Calculated properties

Sc2InGaAl2N6 in C2
functional: PET-OMat-S (machine-learned potential)
modulus of rigidity (Hill average): 104.5 GPa
VRH Young's modulus: 265.0 GPa
ω_max(Γ) of the simulation cell: 669.5 1/cm
ScInAlN3–ScGaAlN3 mixing energy (Imm2 endmembers as reference): 9.199 meV per atom

ScInGa2O6 in R3
functional: SevenNet-0 (machine-learned potential)
modulus of rigidity (Hill average): 67.65 GPa
VRH Young's modulus: 180.4 GPa
elastic stiffness coefficient c11: 300.6 GPa
elastic stiffness coefficient c12: 155.9 GPa
elastic stiffness coefficient c13: 119.7 GPa
elastic stiffness coefficient c33: 245.6 GPa

monoclinic Al2Ga4Sb2PN3 in Pm
functional: PET-MAD-S 1.6 (machine-learned potential)
modulus of rigidity (Hill average): 33.76 GPa
VRH Young's modulus: 88.50 GPa
ω_max(Γ) of the simulation cell: 757.4 1/cm

monoclinic AlSc2YN4 in Cm
functional: PET-OMAD-S (machine-learned potential)
modulus of rigidity (Hill average): 126.3 GPa
VRH Young's modulus: 306.0 GPa
Poisson's ratio from the Hill-averaged bulk and shear moduli: 0.212
longitudinal acoustic velocity (polycrystalline average): 8.486 km/s
polycrystalline transverse sound velocity: 5.133 km/s
Debye characteristic temperature from elastic data: 751.9 K

galena (PbS) in Fm-3m
functional: AM05
modulus of rigidity (Hill average): 31.57 GPa
VRH Young's modulus: 79.60 GPa
elastic stiffness coefficient c11: 137.9 GPa
elastic stiffness coefficient c12: 14.30 GPa
elastic stiffness coefficient c44: 19.42 GPa
Poisson's ratio from the Hill-averaged bulk and shear moduli: 0.261
lab value: shear modulus = 33 GPa (cubic, polycrystal, 293 K, isotropic average from single-crystal data), Young's modulus = 68.95 GPa (polycrystal, resonant ultrasound spectroscopy), C11 = 127 GPa (rock salt, 300 K), C12 = 29.8 GPa (galena, single crystal, 298 K), C44 = 25 GPa (galena, single crystal, 298 K), Poisson's ratio = 0.267 (treated as isotropic solid)

trigonal Al3CuNi in P3m1
functional: EAM (force field)
modulus of rigidity (Hill average): 10.74 GPa
VRH Young's modulus: 30.95 GPa
elastic stiffness coefficient c11: 104.8 GPa
elastic stiffness coefficient c12: 98.54 GPa
elastic stiffness coefficient c13: 64.27 GPa
elastic stiffness coefficient c33: 125.5 GPa

monoclinic AlGa3Sb2Bi2 in C2
functional: PET-OMat-S+D3(BJ) (machine-learned potential)
modulus of rigidity (Hill average): 25.21 GPa
VRH Young's modulus: 63.90 GPa
ω_max(Γ) of the simulation cell: 308.2 1/cm
Ga2SbBi–Al2SbBi mixing energy (I-42d endmembers as reference): 2.737 meV per atom

trigonal VTiHfN3 in P3m1
functional: PET-MAD-S 1.6 (machine-learned potential)
modulus of rigidity (Hill average): 144.1 GPa
VRH Young's modulus: 361.1 GPa
elastic stiffness coefficient c11: 416.4 GPa
elastic stiffness coefficient c12: 140.4 GPa
elastic stiffness coefficient c13: 166.7 GPa
elastic stiffness coefficient c33: 411.8 GPa

tetragonal Al4Ag3 in I4/mmm
functional: SevenNet-l3i5 (machine-learned potential)
modulus of rigidity (Hill average): 19.67 GPa
VRH Young's modulus: 55.02 GPa
elastic stiffness coefficient c11: 122.4 GPa
elastic stiffness coefficient c12: 74.63 GPa
elastic stiffness coefficient c13: 78.85 GPa
elastic stiffness coefficient c33: 107.5 GPa

orthorhombic SnZn2Cd2GeO8 in Pmm2
functional: MACE-MPA-0+D3(BJ) (machine-learned potential)
modulus of rigidity (Hill average): 48.46 GPa
VRH Young's modulus: 130.4 GPa
ω_max(Γ) of the simulation cell: 685.9 1/cm
CdZnSnO4–CdZnGeO4 mixing energy (Pmma endmembers as reference): 7.856 meV per atom
Poisson's ratio from the Hill-averaged bulk and shear moduli: 0.345
longitudinal acoustic velocity (polycrystalline average): 5.665 km/s

ZrSn3O8 in R-3
functional: DFT (PBEsol)
modulus of rigidity (Hill average): 102.7 GPa
VRH Young's modulus: 266.5 GPa
Poisson's ratio from the Hill-averaged bulk and shear moduli: 0.297
longitudinal acoustic velocity (polycrystalline average): 7.108 km/s
polycrystalline transverse sound velocity: 3.818 km/s
Debye characteristic temperature from elastic data: 565.6 K

In2Ga2Te2SeS in Cm
functional: MACE-MPA-0+D3(BJ) (machine-learned potential)
modulus of rigidity (Hill average): 14.37 GPa
VRH Young's modulus: 36.54 GPa
ω_max(Γ) of the simulation cell: 257.3 1/cm
In4Te2SeS–Ga4Te2SeS mixing energy (Cm endmembers as reference): -3.831 meV per atom
Poisson's ratio from the Hill-averaged bulk and shear moduli: 0.271

trigonal Zn3Hg2CdSe3Te3 in P31m
functional: Stillinger-Weber (force field)
modulus of rigidity (Hill average): 20.74 GPa
VRH Young's modulus: 55.35 GPa
ω_max(Γ) of the simulation cell: 304.5 1/cm
HgZnSeTe–CdZnSeTe mixing energy (P3m1 endmembers as reference): 0.162 meV per atom
Poisson's ratio from the Hill-averaged bulk and shear moduli: 0.334
longitudinal acoustic velocity (polycrystalline average): 3.544 km/s

CsYHgS3 in Cmcm
functional: MACE-MPA-0 (machine-learned potential)
modulus of rigidity (Hill average): 16.13 GPa
VRH Young's modulus: 40.32 GPa
ω_max(Γ) of the simulation cell: 302.2 1/cm
Poisson's ratio from the Hill-averaged bulk and shear moduli: 0.250
longitudinal acoustic velocity (polycrystalline average): 3.184 km/s
polycrystalline transverse sound velocity: 1.838 km/s

GaAl2N2As in P21
functional: MACE-MPA-0 (machine-learned potential)
modulus of rigidity (Hill average): 54.47 GPa
VRH Young's modulus: 142.6 GPa

monoclinic BiSbSeTe2 in Pm
functional: PET-OMat-S+D3(BJ) (machine-learned potential)
modulus of rigidity (Hill average): 16.67 GPa
VRH Young's modulus: 42.96 GPa
Poisson's ratio from the Hill-averaged bulk and shear moduli: 0.289

rhombohedral ordered Cs0.5Na0.5F in R-3m
functional: PET-MAD-S 1.6+D3(BJ) (machine-learned potential)
modulus of rigidity (Hill average): 14.17 GPa
VRH Young's modulus: 37.53 GPa
elastic stiffness coefficient c11: 49.49 GPa
elastic stiffness coefficient c12: 29.79 GPa
elastic stiffness coefficient c13: 24.99 GPa
elastic stiffness coefficient c33: 61.40 GPa

monoclinic Pd2Co3 in C2/m
functional: SevenNet-0 (machine-learned potential)
modulus of rigidity (Hill average): 38.86 GPa
VRH Young's modulus: 108.3 GPa
Poisson's ratio from the Hill-averaged bulk and shear moduli: 0.393
longitudinal acoustic velocity (polycrystalline average): 4.715 km/s
polycrystalline transverse sound velocity: 1.976 km/s
Debye characteristic temperature from elastic data: 283.0 K

YInN2 in P3m1
functional: SevenNet-0 (machine-learned potential)
modulus of rigidity (Hill average): 31.97 GPa
VRH Young's modulus: 86.88 GPa
elastic stiffness coefficient c11: 176.2 GPa
elastic stiffness coefficient c12: 96.47 GPa
elastic stiffness coefficient c13: 91.06 GPa
elastic stiffness coefficient c33: 93.92 GPa

hexagonal ZnPbTe2 in P6_3mc
functional: DFT (LDA)
modulus of rigidity (Hill average): 11.35 GPa
VRH Young's modulus: 29.80 GPa
elastic stiffness coefficient c11: 61.99 GPa
elastic stiffness coefficient c12: 22.69 GPa
elastic stiffness coefficient c13: 12.26 GPa

cubic ordered Si0.75Ge0.25C in P-43m
functional: DFT (PBEsol)
modulus of rigidity (Hill average): 176.4 GPa
VRH Young's modulus: 414.4 GPa
ω_max(Γ) of the simulation cell: 801.8 1/cm
SiC–GeC mixing energy (F-43m endmembers as reference): 5.145 meV per atom
Poisson's ratio from the Hill-averaged bulk and shear moduli: 0.175
theoretical Vickers hardness (Hv, empirical model): 26.63 GPa

trigonal InBPSb in P3m1
functional: PET-OMat-S+D3(BJ) (machine-learned potential)
modulus of rigidity (Hill average): 41.39 GPa
VRH Young's modulus: 104.0 GPa
elastic stiffness coefficient c11: 126.5 GPa
elastic stiffness coefficient c12: 39.24 GPa
elastic stiffness coefficient c13: 33.12 GPa
elastic stiffness coefficient c33: 185.3 GPa

orthorhombic CoFe2Mn in Cmmm
functional: PET-OMat-S (machine-learned potential)
modulus of rigidity (Hill average): 79.09 GPa
VRH Young's modulus: 204.1 GPa
Poisson's ratio from the Hill-averaged bulk and shear moduli: 0.290
longitudinal acoustic velocity (polycrystalline average): 5.681 km/s
polycrystalline transverse sound velocity: 3.087 km/s
Debye characteristic temperature from elastic data: 457.2 K

monoclinic Ni3PdGe2Si2 in Pm
functional: PET-OMat-S (machine-learned potential)
modulus of rigidity (Hill average): 51.18 GPa
VRH Young's modulus: 136.7 GPa

Ag3CuSn2 in Immm
functional: PET-OMat-S (machine-learned potential)
modulus of rigidity (Hill average): 22.38 GPa
VRH Young's modulus: 60.78 GPa
Poisson's ratio from the Hill-averaged bulk and shear moduli: 0.358
longitudinal acoustic velocity (polycrystalline average): 3.416 km/s
polycrystalline transverse sound velocity: 1.608 km/s
Debye characteristic temperature from elastic data: 198.6 K

orthorhombic GaAlB2N4 in Amm2
functional: PET-MAD-S 1.6+D3(BJ) (machine-learned potential)
modulus of rigidity (Hill average): 184.0 GPa
VRH Young's modulus: 452.0 GPa
ω_max(Γ) of the simulation cell: 968.2 1/cm
AlB3N4–AlGa3N4 mixing energy (Amm2 endmembers as reference): 139.0 meV per atom
Poisson's ratio from the Hill-averaged bulk and shear moduli: 0.229
theoretical Vickers hardness (Hv, empirical model): 27.78 GPa

tetragonal Cd4TeSe2S in P-42m
functional: PET-OMAD-S (machine-learned potential)
modulus of rigidity (Hill average): 14.81 GPa
VRH Young's modulus: 40.43 GPa
elastic stiffness coefficient c11: 61.75 GPa
elastic stiffness coefficient c12: 43.71 GPa
elastic stiffness coefficient c13: 44.38 GPa
elastic stiffness coefficient c33: 61.56 GPa

YGaO3 in R3c
functional: SevenNet-l3i5 (machine-learned potential)
modulus of rigidity (Hill average): 61.47 GPa
VRH Young's modulus: 159.3 GPa
ω_max(Γ) of the simulation cell: 630.7 1/cm
Y2O3–Ga2O3 mixing energy (R-3c endmembers as reference): 11.06 meV per atom
Poisson's ratio from the Hill-averaged bulk and shear moduli: 0.296
longitudinal acoustic velocity (polycrystalline average): 6.034 km/s

Ga6P5N in Cm
functional: MACE-MPA-0 (machine-learned potential)
modulus of rigidity (Hill average): 28.26 GPa
VRH Young's modulus: 72.49 GPa
ω_max(Γ) of the simulation cell: 463.2 1/cm
GaP–GaN mixing energy (R-3m endmembers as reference): 20.71 meV per atom

monoclinic Bi3SbSeTe5 in Cm
functional: PET-OMAD-S (machine-learned potential)
modulus of rigidity (Hill average): 15.68 GPa
VRH Young's modulus: 39.97 GPa

CsRb3K2Br6 in Cmmm
functional: DFT (PBE)
modulus of rigidity (Hill average): 6.12 GPa
VRH Young's modulus: 16.00 GPa
ω_max(Γ) of the simulation cell: 104.9 1/cm
CsRbBr2–RbKBr2 mixing energy (P4/mmm endmembers as reference): 6.493 meV per atom
Poisson's ratio from the Hill-averaged bulk and shear moduli: 0.308
longitudinal acoustic velocity (polycrystalline average): 2.488 km/s

Nb7W in Im-3m
functional: MACE-MPA-0 (machine-learned potential)
modulus of rigidity (Hill average): 24.04 GPa
VRH Young's modulus: 69.22 GPa
elastic stiffness coefficient c11: 301.8 GPa
elastic stiffness coefficient c12: 137.4 GPa
elastic stiffness coefficient c44: 6.98 GPa
mixing energy relative to Nb and W in the Im-3m structure: -23.45 meV per atom